Simulation summary

When ReWS$_4$ (P$\bar{6}$m2) (in the TaWS$_4$ lattice) is calculated with PBE+D3(BJ), the net moment is 0.09 μB per atom. We ran WC on hexagonal WVS4 (P-6m2) and found that its net moment is 0.09 μB per atom. We ran AM05+U on DyNi2Si2 (I4/mmm) (remark: doubtful: the cells may be in different spin or electronic states, so their differences needn't come from the stated change) and found that its net moment is 1.03 μB per atom. We ran DFT (PBEsol) on Bi$_2$RuFeO$_6$ (C2/m) and found that its net moment is 0.46 μB per atom. We ran DFT (PBEsol) on K$_2$TlRuF$_6$ (Fm$\bar{3}$m) and found that its net moment is 0.10 μB per atom. We ran DFT (PBE) on TiWNi4 (F-43m) and found that its net moment is 0.31 μB per atom. When CaFeSi$_2$O$_6$ (C2/c) (uniaxially strained by -1.5% along [001]) is calculated with DFT (PBEsol), the net moment is 0.40 μB per atom. When YNi5 (P6/mmm) is calculated with DFT (PBE), the net moment is 0.25 μB per atom.